Computed values

* YGe₂NbO₈ (I4̄), lattice fixed to that of ScGe₂NbO₈: CAM-B3LYP computed minimum direct band gap 8.027 eV
* Rb₃CuI₂ (rubidium copper iodide) (Immm): LDA+U computed minimum direct band gap 2.357 eV